DFT results

amorphous ternary oxide containing indium and gallium in a mole ratio of 1 to 5, O atom (bonded to 2 In and 1 Ga; 2.92 Å from the defect) at an O vacancy holding one H (charge +1; as H on metal; the missing O was bonded to 1 In and 2 Ga; nearest metals Ga at 1.7 Å, Ga at 1.8 Å, In at 2.6 Å, Ga at 3.3 Å and In at 3.7 Å) | LAK on r2SCAN geometries (remark: such values missed their lab check; a learned potential made the glass) | ¹⁷O quadrupole coupling constant (C_Q) 4.52 MHz
amorphous In-Zn oxide (In:Zn = 2:1), O atom (bonded to 2 In and 2 Zn; 2.05 Å from the defect) at interstitial H (charge -1; as a hydroxyl; nearest metals Zn at 2.3 Å, Zn at 2.4 Å, Zn at 2.7 Å, In at 2.7 Å and In at 3.0 Å) | r²SCAN (remark: such values missed their lab check; a learned potential made the glass; it may ionize in a larger cell; metals trap two of the electrons, and in HSE06 such forms are almost never as stable as charge +1; the sign means little, as η is near 1) | ¹⁷O quadrupole coupling constant (C_Q) -2.00 MHz | η (EFG) 0.92